When Ca3 Mn1 Ni1 O6 in R-3c, #167 is calculated with r2SCAN+U, the bulk modulus B<sub>0</sub> is 134 GPa. When Rh2 Ta1 in Pnma, #62 is calculated with r2SCAN, the bulk modulus B<sub>0</sub> is 255 GPa. When Bi2 Ni1 Pb2 in P4bm, #100 is calculated with r2SCAN, the ΔE<sub>f</sub> is 0.1 eV per atom. We ran r2SCAN on La2 O1 Te2 in Ibam, #72 and found that its bulk modulus B<sub>0</sub> is 60 GPa. We ran r2SCAN on GeMoO5 in P4/n and found that its bulk modulus B<sub>0</sub> is 42 GPa. When Hf1 Mo1 O6 Ta1 in P4<sub>2</sub>nm, #102 (start: r²SCAN) is calculated with G₀W₀@r2SCAN, the G₀W₀(r²SCAN) bandgap is 2.73 eV, the minimum direct quasiparticle gap within a single spin channel (G_0W_0, r²SCAN starting point) is 2.80 eV, the spin splitting of the conduction band edge (r2SCAN+G0W0) is 0.00 eV and the valence band edge spin splitting (G0W0 on r2SCAN) is 0.00 eV. We ran HSE06 on ZnBeO2 in Ia-3d and found that its computed smallest direct gap is 3.97 eV. When F7 Ga1 Pb1 in P2<sub>1</sub>/c, #14 is calculated with r2SCAN+rVV10, averaged at 300 K, the average hole effective mass is 19.51 mₑ.